cubic Ba2 Ga1 O6 V1 (Fm-3m) | mBJ | calculated E<sub>g</sub>: 2.2 eV